CdSmCsSe3 in Cmcm, orthorhombic was studied in r²SCAN+rVV10, where its crystallographic density Dx equals 5.48 g/cm^3 and its decomposition energy ΔEd (compound minus competing phases) equals -11 meV per atom. In the lab, CdSmCsSe3 (Cmcm) shows a density of 5.529 g/cm³ (orthorhombic, 153 K, calculated from X-ray cell). mitrofanovite Pt3Te4 was studied in r²SCAN+rVV10, where its crystallographic density Dx equals 10.97 g/cm^3, its decomposition energy ΔEd (compound minus competing phases) equals -6 meV per atom, its cohesive energy equals 4.46 eV/atom and its D(EF) equals 0.29 per eV per atom. Zr3TeCl7 in P3m1, trigonal was studied in r²SCAN+rVV10, where its crystallographic density Dx equals 3.51 g/cm^3, its decomposition energy ΔEd (compound minus competing phases) equals 5 meV per atom and its cohesive energy equals 4.62 eV/atom. SnGe3 in P-4m2 was studied in r²SCAN+rVV10, where its crystallographic density Dx equals 5.49 g/cm^3, its decomposition energy ΔEd (compound minus competing phases) equals 47 meV per atom, its cohesive energy equals 3.86 eV/atom and its D(EF) equals 0.02 per eV per atom. Within r²SCAN, Th2Cu2Sn in Cmmm is found to have a crystallographic density Dx of 10.27 g/cm^3, a decomposition energy ΔEd (compound minus competing phases) of 5 meV per atom, a cohesive energy of 4.98 eV/atom and a D(EF) of 0.80 per eV per atom. Within r²SCAN, Nb3Te2 in I4/mmm is found to have a crystallographic density Dx of 7.60 g/cm^3, a decomposition energy ΔEd (compound minus competing phases) of 2 meV per atom, a cohesive energy of 5.18 eV/atom and a D(EF) of 0.50 per eV per atom. Within r²SCAN+rVV10, GaSiO3 in P-31m, trigonal is found to have a crystallographic density Dx of 4.27 g/cm^3, a decomposition energy ΔEd (compound minus competing phases) of 43 meV per atom and a cohesive energy of 5.79 eV/atom. GaTi3C in Pm-3m, cubic was studied in r²SCAN, where its crystallographic density Dx equals 5.25 g/cm^3, its cohesive energy equals 5.61 eV/atom and its D(EF) equals 0.56 per eV per atom.